{"compound": "NSn3Zr5", "space_group": "No. 193", "system": "r2SCAN-relaxed structure", "method": "HSE06 + Boltzmann transport with a constant mean free path", "remark": "the same calculation in r2SCAN missed its lab check", "apparent carrier concentration from the magnitude of the mean Hall coefficient at 295 K [×10²² cm⁻³]": 0.899, "Hall mobility at 295 K divided by the mean free path in nm [cm² V⁻¹ s⁻¹]": 2.65}
{"compound": "AgAuCd2", "space_group": "Fm-3m", "system": "r2SCAN structure", "method": "HSE06 + Boltzmann transport with a constant mean free path", "remark": "the same calculation in r2SCAN missed its lab check; the lattice has imaginary phonons at 295 K in one or more functionals", "apparent carrier concentration from the magnitude of the mean Hall coefficient at 295 K [×10²² cm⁻³]": 10.6, "Hall mobility at 295 K divided by the mean free path in nm [cm² V⁻¹ s⁻¹]": 0.613}
{"compound": "ScRu6P4", "space_group": "P-6m2", "system": "r2SCAN structure", "method": "r²SCAN + Boltzmann transport with a constant mean free path", "remark": "this method missed its lab check; the bands' parts of the mean Hall coefficient nearly cancel, so unequal scattering could change even its sign; so anisotropic that a polycrystal's value can lie far from the mean", "apparent carrier concentration from the magnitude of the mean Hall coefficient at 295 K [×10²² cm⁻³]": 14.2, "Hall mobility at 295 K divided by the mean free path in nm [cm² V⁻¹ s⁻¹]": 0.218}
{"compound": "Ge7Re3", "space_group": "No. 63", "system": "r2SCAN-relaxed structure, a < b < c", "method": "r²SCAN + spin-orbit coupling + Boltzmann transport with a constant mean free path", "remark": "the same calculation in r2SCAN missed its lab check; so anisotropic that a polycrystal's value can lie far from the mean", "apparent carrier concentration from the magnitude of the mean Hall coefficient at 295 K [×10²² cm⁻³]": 0.300, "Hall mobility at 295 K divided by the mean free path in nm [cm² V⁻¹ s⁻¹]": 2.76}
{"compound": "Ge3Ti5", "space_group": "No. 193", "system": "r2SCAN-relaxed structure", "method": "LAK + Boltzmann transport with a constant mean free path", "remark": "the same calculation in r2SCAN missed its lab check", "apparent carrier concentration from the magnitude of the mean Hall coefficient at 295 K [×10²² cm⁻³]": 9.50, "Hall mobility at 295 K divided by the mean free path in nm [cm² V⁻¹ s⁻¹]": 0.277}
{"compound": "AgPb3Zr5", "space_group": "No. 193", "system": "r2SCAN-relaxed structure", "method": "PBEsol + Boltzmann transport with a constant mean free path", "remark": "the same calculation in r2SCAN missed its lab check; the mean Hall coefficient's sign depends on the scattering that is assumed; so anisotropic that a polycrystal's value can lie far from the mean", "apparent carrier concentration from the magnitude of the mean Hall coefficient at 295 K [×10²² cm⁻³]": 2.94, "Hall mobility at 295 K divided by the mean free path in nm [cm² V⁻¹ s⁻¹]": 1.05}
{"compound": "Au3Cd5", "space_group": "No. 140", "system": "r2SCAN-relaxed structure", "method": "r²SCAN + spin-orbit coupling + Boltzmann transport with a constant mean free path", "remark": "the same calculation in r2SCAN missed its lab check", "apparent carrier concentration from the magnitude of the mean Hall coefficient at 295 K [×10²² cm⁻³]": 1.11, "Hall mobility at 295 K divided by the mean free path in nm [cm² V⁻¹ s⁻¹]": 2.39}
{"compound": "Sr2Pb3", "space_group": "P4/mbm", "system": "r2SCAN structure", "method": "PBEsol + Boltzmann transport with a constant mean free path", "remark": "the same calculation in r2SCAN missed its lab check", "apparent carrier concentration from the magnitude of the mean Hall coefficient at 295 K [×10²² cm⁻³]": 1.38, "Hall mobility at 295 K divided by the mean free path in nm [cm² V⁻¹ s⁻¹]": 2.08}
{"compound": "Pt8In2As", "space_group": "P4/mmm", "system": "r2SCAN structure", "method": "LAK + Boltzmann transport with a constant mean free path", "remark": "the same calculation in r2SCAN missed its lab check", "apparent carrier concentration from the magnitude of the mean Hall coefficient at 295 K [×10²² cm⁻³]": 0.802, "Hall mobility at 295 K divided by the mean free path in nm [cm² V⁻¹ s⁻¹]": 3.65}
{"compound": "InLaNi2", "space_group": "No. 51", "system": "relaxed using the r2SCAN functional, b the shortest axis and c the longest", "method": "r²SCAN + spin-orbit coupling + Boltzmann transport with a constant mean free path", "remark": "the same calculation in r2SCAN missed its lab check", "apparent carrier concentration from the magnitude of the mean Hall coefficient at 295 K [×10²² cm⁻³]": 14.7, "Hall mobility at 295 K divided by the mean free path in nm [cm² V⁻¹ s⁻¹]": 0.238}
{"compound": "rocksalt PZr", "system": "r2SCAN-relaxed structure", "method": "HSE06 + Boltzmann transport with a constant mean free path", "remark": "the same calculation in r2SCAN missed its lab check", "apparent carrier concentration from the magnitude of the mean Hall coefficient at 295 K [×10²² cm⁻³]": 3.36, "Hall mobility at 295 K divided by the mean free path in nm [cm² V⁻¹ s⁻¹]": 1.95}
{"compound": "C11b CuHf2", "system": "r2SCAN-relaxed structure", "method": "HSE06 + Boltzmann transport with a constant mean free path", "remark": "the same calculation in r2SCAN missed its lab check", "apparent carrier concentration from the magnitude of the mean Hall coefficient at 295 K [×10²² cm⁻³]": 2.56, "Hall mobility at 295 K divided by the mean free path in nm [cm² V⁻¹ s⁻¹]": 1.34}